Simulation summary

- Co1 Ir1 Mn1 Si1 (C2): r²SCAN max. atomic moment 3.35 μB, saturation magnetisation μ_0M_s 0.00 T, magnitude of the spin polarization at the Fermi level 0.00 %, magnetic energy difference ΔE = E_other − E_FM (lowest-energy other order) -8 meV per magnetic atom